Calculated properties

Q: What does HSE06 on r2SCAN+rVV10 geometries give for a vacancy of oxygen at the 180-degree domain wall on (010) in polar orthorhombic (Pca21) Hf0.5Zr0.5O2 (Pbca-like wall with tetragonal mode reversed and polar layers in registry, layered cation order along c, q = +2, defect at (0.25, 0.25, 0.25) in the nonpolar parent cell, 4-fold coordinated O site, one defect per 53 Å² of wall, wall motion with O passing through the cation plane) (remark: not checked against measurements; uncorrected for its images' field, which can attract the wall)?
A: The barrier to the wall stepping through the defect in the more favourable direction is 1.341 eV, the domain-wall step barrier through the defect, harder direction is 1.385 eV, the ΔE_barrier for the DW to pass the defect, overall, easier direction is 1.403 eV and the overall activation energy for the domain wall to cross the defect, harder direction is 1.451 eV.